Computed values

α-quartz SiO2(0001) with 9.7 geminal silanols per nm², etch step (*O)SiF3 + HF(g) + MeOH(g) → *OH + CH3OH(g) + SiF4(g) (HF breaking the last Si-O back bond, with MeOH as the proton's relay; once the site has reacted with 1 HF), 1.44 nm² cell; HSE06-D3(BJ)//r²SCAN+rVV10; computed pre-reaction bandgap of the thin slab with surface states: 7.45 eV; position of the slab's highest filled level prior to reaction, with the vacuum level set to zero: -9.12 eV; vacuum-referenced lowest unoccupied eigenvalue of the slab prior to the step: -1.67 eV; computed HOMO–LUMO gap of the thin slab after the step (including surface states, any gaseous product removed): 7.41 eV; highest occupied orbital energy ε_HOMO of the slab relative to E_vac (post-step, any volatile product removed): -9.06 eV; E_LUMO of the reacted slab (E_vac = 0, any gas product removed): -1.65 eV
amorphous Si3N4 with 4.3 NH2 and 4.3 NH per nm², etch step (*N)Si(OH)3 + H2O(g) → *NH + Si(OH)4(g) (H2O breaking the last Si-N back bond, with a neighbouring group of the surface as the proton's relay; once the site has reacted with 2 H2O), at the Si that starts bonded to O at 1.62, O at 1.64, O at 1.64 and N at 1.75 Å, whose 1.75 Å bond breaks, 1.16 nm² cell; HSE06-D3(BJ)//r²SCAN+rVV10 (remark: one patch of a glass that a learned potential made; one site of one small amorphous model; the surface is metastable, as it has a lower form); computed pre-reaction bandgap of the thin slab with surface states: 4.82 eV; position of the slab's highest filled level prior to reaction, with the vacuum level set to zero: -5.97 eV; vacuum-referenced lowest unoccupied eigenvalue of the slab prior to the step: -1.15 eV
hydroxylated α-Al2O3(0001), with 15.3 bridging OH per nm², reaction O-H* + WCl6 → O-WCl5* + HCl (first ligand exchange), computational cell spanning 1.37 nm^2; r²SCAN+rVV10; computed pre-reaction bandgap of the thin slab with surface states included: 4.97 eV